Crystal & Space group & Case & Method & Remark & Result \\
\hline
monoclinic ordered Hf$_{0.5}$Zr$_{0.25}$Ti$_{0.25}$SSe & C2/m, monoclinic & - & HSE06+D3(BJ) & - & directionally averaged hole effective mass (harmonic mean) 0.414 m_e \\
trigonal AlSc$_{2}$N$_{3}$ & P-3m1, trigonal & (0001) in-plane biaxial strain of -0.5% & HSEsol & - & calculated electronic band gap 1.32 eV \\
trigonal HgCd$_{2}$S$_{2}$Te & P3m1, trigonal & - & M11 & - & calculated lowest direct band-gap energy E$_{dir}$ 4.255 eV \\
trigonal CdMg$_{2}$O$_{3}$ & P-3m1, trigonal & at a pressure of 2 GPa & DFT (r2SCAN) & - & calculated electronic band gap 2.73 eV \\
trigonal Au$_{3}$CsTe$_{2}$ & P-3m1, trigonal & - & hybrid DFT (HSE06) & doubtful: two programs disagree under PBEsol & formation energy per atom -0.49 eV per atom \\
orthorhombic TiAg$_{2}$Cs$_{2}$Te$_{4}$ & C222, orthorhombic & - & MACE-MPA-0 (machine-learned potential) & without LO-TO splitting & top zone-centre optical mode 251 cm-1 \\
Na2HgSiTe4 & I-42m & - & hybrid DFT (HSE06) & - & calculated electronic band gap 1.06 eV \\
rhombohedral ordered AlP$_{0.5}$Sb$_{0.5}$ & R-3m, rhombohedral & - & hybrid DFT (HSE06) & doubtful & Fermi-surface average of v$_{F}$ 10.30 10⁵ m/s \\
rhombohedral Ga$_{2}$NAs & R3m, rhombohedral & at a pressure of 12 GPa & DFT (r2SCAN) & - & density of states within about 0.2 eV of the Fermi energy 0.101 states/eV per atom; ħω_p,c 1.702 eV; ρ$_{0λ}$ averaged over transport directions 51.40 10⁻¹⁶ Ω m²; (ρλ)_ab 41.75 10⁻¹⁶ Ω m²; ρλ along the c-axis 95.59 10⁻¹⁶ Ω m² \\
rhombohedral BiCu$_{2}$CsCl$_{6}$ & R-3, rhombohedral & - & DFT (PBEsol) & - & elastic tensor component C$_{33}$ 17.39 GPa; elastic tensor component C$_{44}$ 3.22 GPa; Voigt-Reuss-Hill Poisson ratio ν$_{VRH}$ 0.399; polycrystalline P-wave velocity 2.371 km s⁻¹ \\
NiPtAl2 & P4/mmm & -1.6% uniaxial strain along [001] & hybrid DFT (HSE06) & - & calculated electronic band gap 0.00 eV \\
tetragonal Ru$_{2}$LaSi$_{2}$B & P4/mmm, tetragonal & - & hybrid DFT (HSE06) & - & wavenumber of the lowest-lying optical phonon at the Brillouin zone centre (negative if imaginary) 121.6 cm-1 \\
tetragonal MgSrRb$_{2}$Sb$_{2}$ & P-4m2, tetragonal & - & hybrid DFT (HSE06) & - & calculated lowest direct band-gap energy E$_{dir}$ 1.656 eV \\
ScAu2Ga4 & R-3m & - & DFT (PBEsol) & - & formation energy per atom -0.44 eV per atom \\
Y2AgF8 & C2/m & on the lattice of La2AgF8 & hybrid DFT (HSE06) & - & density of states within about 0.4 eV of the Fermi energy 0.213 states/eV per atom \\
monoclinic Cd$_{2}$PbTe$_{3}$ & Cc, monoclinic & - & PET-OMat-S (machine-learned potential) & doubtful: it relaxed to a cell whose proportions differ from the given one's by over 8% & formation energy per atom -0.37 eV per atom \\